DFT results

* Co1 O6 P2 (space group No. 15): r2SCAN+U EFG tensor eigenvalue Vzz for Co -9.43 ×10²¹ V/m², asymmetry parameter of the electric field gradient at Co 0.35, absolute value of the nuclear quadrupole coupling constant of cobalt 95.8 MHz, highest NQR transition frequency for Co 20.3 MHz, EFG tensor eigenvalue Vzz for P -7.55 ×10²¹ V/m², asymmetry parameter of the electric field gradient at P 0.28